TASK predicts that O vacancy in the vicinity of the a-SiO₂/a-Al₂O₃ interface (5.4 Å into the amorphous Al2O3 from interface 2, at a site bonded to 2 Al) (remark: one site in one model; a metastable level in HSE06; a nearby site is lower; a lower state of another sort isn't counted; includes a wider rearrangement of the stack; not converged with the cell's size; a lower structure may be missing; the same calculation in HSE06 missed its lab check) has an ε(+2/+1) − E_VBM, a-Al₂O₃ of 4.31 eV.